r2SCAN+SOC run on Zn2InSn2 intermetallic [I4/mmm] finished: volume = 24 Å^3/atom
SevenNet-l3i5 (machine-learned potential) run on CdAlSbTe [R3m] finished: c44 = 10.88 GPa, νH = 0.338, polycrystalline longitudinal sound velocity = 3.340 km s⁻¹, polycrystalline transverse sound velocity = 1.654 km s⁻¹, Debye temperature from elastic constants = 172.4 K
PET-OMAD-S (machine-learned potential) run on titanium vanadium germanide TiVGe2 [Pmm2] (remark: without LO-TO splitting) finished: highest optical phonon frequency at Γ = 349 1/cm
SCAN run on iridium germanide IrGe [P6_3mc] finished: electronic density of states near the Fermi level (within about 0.2 eV) = 0.527 states/eV per atom, avg. Fermi velocity vF = 5.773 10⁵ m/s
r2SCAN+rVV10 run on As3In7P4 [R3m], 29% unlike-species pairs, R3m ordering (remark: doubtful: it includes the strain energy of another functional's geometry) finished: E_f = -0.3 eV/atom
HISS run on hafnium titanium selenide Hf3TiSe8, 2D sheet finished: calculated energy band gap = 1.3 eV
HSE run on BaSiS3 [C2/m] finished: conduction-band effective mass = 0.69 m_e
PET-MAD-S 1.6 (machine-learned potential) run on nickel gold selenide Ni3AuSe [Pm-3m] (remark: without LO-TO splitting) finished: highest optical phonon frequency at Γ = 422 1/cm
HSE run on TiCr5Al2 intermetallic [P-4m2] finished: calculated energy band gap = 0.0 eV
mBEEF run on CrGaInO6Sc [R3] finished: magnetization M = 0.3 Bohr magnetons per atom
EV93 run on BaCdTiSe4 [P21/m], -1% biaxial strain in the (100) plane finished: direction-averaged hole mass mh (harmonic mean) = 1.222 m_e
mBEEF run on niobium tin selenide Nb2Sn3Se10 [C2/m], at the lattice parameters of Nb2Sn3S10 finished: electronic density of states near the Fermi level (within about 0.4 eV) = 0.300 states/eV per atom
vdW-DF3-opt1 run on InBiSb2S3Te3 [Cm], Cm order with 67% unlike pairs (remark: doubtful: it includes the strain energy of another functional's geometry) finished: ΔE vs. Pm order = -1.240 meV atom⁻¹
PET-MAD-S 1.6 (machine-learned potential) run on As2La4NbTe [P2/m], at the lattice parameters of La4SbAs2Te finished: B0 = 40 GPa
r2SCAN+rVV10 run on Ge3SSe3Te2 [P3m1], -3.6% biaxial strain in the (0001) plane, other dimensions held finished: electronic density of states near the Fermi level (within about 0.2 eV) = 0.452 states/eV per atom
MACE-MPA-0 (machine-learned potential) run on Co2PtNi3 intermetallic [P3m1], biaxially strained by -1.2% in the (0001) plane finished: volume = 12 Å^3/atom